Computed values

With r2SCAN, we obtain for Sr4HfPbO8 [P2/m] a shortest distance from Sr to its first shell of neighbours of 2.493 Å and a longest distance from Sr to its first shell of neighbours of 2.929 Å. Calculations on ordered Ba0.25Sr0.5Ca0.25Se [P2/m, monoclinic] with HSE06 yield a shortest distance from Sr to its first shell of neighbours of 3.091 Å and a longest distance from Sr to its first shell of neighbours of 3.201 Å. Calculations on Sr3Ca3CoCu2Al3 [Cm] with r2SCAN yield a shortest distance from Sr to its first shell of neighbours of 3.254 Å and a longest distance from Sr to its first shell of neighbours of 3.384 Å. Calculations on SrAsH [P2_1/m, monoclinic] with HSE06 yield a shortest distance from Sr to its first shell of neighbours of 2.736 Å and a longest distance from Sr to its first shell of neighbours of 2.758 Å.